Calculations on the scandium palladium gallium silicide Sc2Pd4GaSi (Amm2, no. 38) with r2SCAN yield a R at λ = 450 nm of 45 %, a R at λ = 550 nm of 49 %, a R at λ = 633 nm of 51 % and a R at λ = 650 nm of 52 %.
With r2SCAN, we obtain for CsCl-type FeTi a R at λ = 450 nm of 61 %, a R at λ = 550 nm of 59 %, a R at λ = 633 nm of 59 % and a R at λ = 650 nm of 59 %.
With r2SCAN, we obtain for Mg3Pd2Ag3 intermetallic (P-62m, no. 189) a R at λ = 450 nm of 57 %, a R at λ = 550 nm of 70 %, a R at λ = 633 nm of 85 % and a R at λ = 650 nm of 86 %.
Calculations on Mg5AgGa4 intermetallic (P4/mmm, no. 123) with r2SCAN yield a R at λ = 450 nm of 72 %, a R at λ = 550 nm of 83 %, a R at λ = 633 nm of 88 % and a R at λ = 650 nm of 89 %.
With r2SCAN, we obtain for Fe5Co2 intermetallic (I4/mmm, no. 139) a R at λ = 450 nm of 51 %, a R at λ = 550 nm of 52 %, a R at λ = 633 nm of 57 % and a R at λ = 650 nm of 58 %.
Calculations on the chromium beryllium boride Cr2BeB2 (P4/mbm, no. 127) with r2SCAN yield a R at λ = 450 nm of 54 %, a R at λ = 550 nm of 55 %, a R at λ = 633 nm of 55 % and a R at λ = 650 nm of 55 %.
With r2SCAN, we obtain for Fe6NiPt intermetallic (Cmmm, no. 65) a R at λ = 450 nm of 52 %, a R at λ = 550 nm of 54 %, a R at λ = 633 nm of 60 % and a R at λ = 650 nm of 61 %.
Calculations on the palladium copper boride Pd3Cu3B (Fd-3m, no. 227) with r2SCAN yield a R at λ = 450 nm of 57 %, a R at λ = 550 nm of 62 %, a R at λ = 633 nm of 57 % and a R at λ = 650 nm of 57 %.